First-principles data

- (10-10)-oriented trigonal Co<sub>3</sub>Ru surface in P-3m1, trigonal, 4.4 Å film: DFT-PBEsol density of states within about 0.2 eV of the Fermi level 1.237 states/eV per atom, spin polarisation near the Fermi level -47.55 %, largest spin moment on one atom 1.845 μB